First-principles data

compound	symmetry	case	theory	remark	result
rhombohedral Fe₃IrSi₄ (iron iridium silicide)	R3	aluminum-for-silicon substitution (next to 6 Fe, 1 Ir and 6 Si), substituted fraction x = 1/16	BEEF-vdW	-	mean density of states in a window of roughly ±0.4 eV centred on EF 0.697 states/eV per atom; spin polarization ratio near the Fermi energy -32.08 %; total spin magnetic moment of the cell 12.29 Bohr magnetons; largest local spin magnetic moment μ_spin 1.274 Bohr magnetons
Ta₂W₃ intermetallic	-	thin film exposing the (001) face, around 8 Å thick, {100} surface in the parent cubic setting, substitutional Mo on the outermost W sites	HSE12s	-	mean density of states in a window of roughly ±0.2 eV centred on EF 1.343 states/eV per atom
MgNi3B	Pm-3m	-	r2SCAN	-	cell length a 3.826 Å
Zr3PtNi2Zn3	P-62m	(10-10) surface, 18.0 Å film	MS-PBEl	doubtful: it includes the strain energy of another functional's geometry	surface energy 2.14 J/m2
monoclinic Ti₂PdSi₂ (titanium palladium silicide)	C2/m	arsenic-for-silicon substitution (next to 3 Pd, 1 Si and 5 Ti), substituted fraction x = 1/12	r2SCAN+SOC	-	substitution energy 0.46 eV
rhombohedral YScSe₂ (yttrium scandium selenide)	R3m	-	HSE06	-	calculated bandgap energy 0.00 eV
CuGe2As3	Cc	(010) surface, 11.9 Å film	HSE06	-	ionization potential 4.74 eV
Sc4Pd4SnPb	P4/m	-	HSE06	-	mean density of states in a window of roughly ±0.4 eV centred on EF 0.386 states/eV per atom; energy relative to the composition-weighted average of Sc₂Pd₂Sn and Sc₂Pd₂Pb in their P4/mbm forms -0.795 meV/atom
orthorhombic NbPtGe (niobium platinum germanide)	Pnma	(001) surface plane, 15.0-Å-thick slab	r2SCAN+SOC	-	work function φ 4.53 eV
rhombohedral Co₃Te₄ (cobalt telluride)	R-3m	neutral cobalt self-interstitial, 28 atoms per supercell	PBEsol+DMFT	-	largest screened d-shell local moment in the paramagnetic phase 0.607 Bohr magnetons; maximum short-time (τ = 0) d-shell moment 1.494 Bohr magnetons
orthorhombic NaSnBr₃ (sodium tin bromide)	Cmc2₁	freestanding sheet, 2L	HISS	-	ionization potential 7.06 eV
chalcopyrite MgSiAs₂	I-42d	tin-for-arsenic substitution, doped with 12.5% tin	HSE06	-	cell length a 5.985 Å; unit-cell edge length c 10.88 Å; ⟨d⟩ from the doped site to its 4 NNs 2.687 Å; lattice volume change on a per-atom basis 3.961 %